formula  symmetry  theory  mean atomic volume [A^3/atom]
Cd2ZnSe3  Cmc21  PET-OMat-S (machine-learned potential)  27.7